Computed values

- V<sub>8</sub>Al<sub>2</sub>YNaK<sub>2</sub>Si<sub>14</sub>O<sub>46</sub> [P1]: r2SCAN+U+rVV10 ΔE<sub>f</sub> -2.89 eV per atom
- RuGe [Pm-3m]: r²SCAN ΔE<sub>f</sub> -0.21 eV per atom
- Sc<sub>2</sub>PdO<sub>4</sub> [Immm]: r²SCAN ΔE<sub>f</sub> -2.80 eV per atom
- TaIrO<sub>5</sub> [Pmma]: r2SCAN+rVV10 ΔE<sub>f</sub> -1.95 eV per atom
- In<sub>2</sub>SiF<sub>6</sub> [Fm-3m]: r2SCAN+rVV10 ΔE<sub>f</sub> -2.75 eV per atom
- Ti2AsF [P4mm]: r2SCAN+rVV10 ΔE<sub>f</sub> -1.72 eV per atom
- TcTe<sub>3</sub>O<sub>8</sub> [Ia-3]: r²SCAN ΔE<sub>f</sub> -1.22 eV per atom
- GaSb<sub>3</sub>O<sub>6</sub> [P-3]: r2SCAN+rVV10 ΔE<sub>f</sub> -1.54 eV per atom
- HfZnN [Ibam]: r²SCAN ΔE<sub>f</sub> -1.21 eV per atom
- MoNSeO<sub>7</sub> [P2<sub>1</sub>]: r2SCAN+rVV10 ΔE<sub>f</sub> -1.08 eV per atom
- RuCu<sub>3</sub>O<sub>4</sub> [P2/m]: r²SCAN ΔE<sub>f</sub> -0.77 eV per atom
- V<sub>3</sub>Lu<sub>2</sub>Ge<sub>4</sub> [Pnma]: r²SCAN ΔE<sub>f</sub> -0.66 eV per atom
- Zr<sub>5</sub>ScO<sub>9</sub>Se<sub>2</sub>F [Pmm2]: r²SCAN ΔE<sub>f</sub> -3.37 eV per atom
- AlCu<sub>5</sub>O<sub>3</sub>S [Cmc2<sub>1</sub>], without spin polarization: r2SCAN+rVV10 ΔE<sub>f</sub> -0.98 eV per atom
- AuReTiHf [P4/nmm]: r²SCAN ΔE<sub>f</sub> -0.37 eV per atom
- Mn3Ni2Be20Al5 [I-4m2]: r²SCAN ΔE<sub>f</sub> -0.25 eV per atom
- Ti2GeO5 [Imma]: r2SCAN+U ΔE<sub>f</sub> -2.80 eV per atom
- Sn<sub>2</sub>Ga<sub>2</sub>O<sub>5</sub> [Pbcn]: r²SCAN ΔE<sub>f</sub> -1.75 eV per atom
- Ba5B29O4 [P21/c]: r²SCAN ΔE<sub>f</sub> -0.91 eV per atom
- ZrCoNi4 [F-43m]: r²SCAN ΔE<sub>f</sub> -0.28 eV per atom
- WMoS8 [P-1]: r2SCAN+D4 ΔE<sub>f</sub> -0.56 eV per atom
- NiPdF4 [P2/c]: r2SCAN+U ΔE<sub>f</sub> -1.85 eV per atom
- PtO<sub>5</sub>S [P2<sub>1</sub>/c]: r2SCAN+rVV10 ΔE<sub>f</sub> -0.94 eV per atom
- In<sub>3</sub>Rh<sub>4</sub>Ni [Im-3m]: GGA-PBEsol ΔE<sub>f</sub> -0.27 eV per atom